When Ga3Se2S (P3m1) is calculated with DFT-LDA, the calculated direct band gap is 0.838 eV. We ran MN12-SX on TaNbI6Br2 (C2) (-1.5% [010] uniaxial strain) and found that its calculated direct band gap is 0.925 eV. When tin sesquisulfide (Sn2S3) (R-3m) is calculated with HSE06 hybrid DFT, the calculated direct band gap is 0.864 eV. When Ga4Al4Se7S (P3m1) (at 4.5 GPa) is calculated with B3PW91, the calculated direct band gap is 2.490 eV. We ran HSE06 hybrid DFT on Pb4Hf3O10 (lead hafnium oxide) (I4/mmm) and found that its calculated direct band gap is 3.163 eV. When Sn3Si3N8 (Pm) is calculated with TASK, the calculated direct band gap is 2.671 eV. When LaSeH (P-6m2) (on the lattice of LuSeH) is calculated with BEEF-vdW, the calculated direct band gap is 2.064 eV. We ran B1WC on SrZrTi2O7 (strontium zirconium titanium oxide) (C2) (lattice fixed to that of CaZrTi2O7) and found that its calculated direct band gap is 5.365 eV. We ran r²SCAN+D3(BJ) on C4H7BrClNS2 (Cc) (at 0.5 GPa) and found that its calculated direct band gap is 2.514 eV. When CdPb4Se5 (cadmium lead selenide) (I4/mmm) (+2% equibiaxial strain in (110)) is calculated with vdW-DF3-opt1, the calculated direct band gap is 0.717 eV. When a two-dimensional structure of GeBiSbTe4 is calculated with MS2, the calculated direct band gap is 0.566 eV. When fluorine (F) (Cmce) (at 2 GPa) is calculated with HSE06+D3, the calculated direct band gap is 6.382 eV.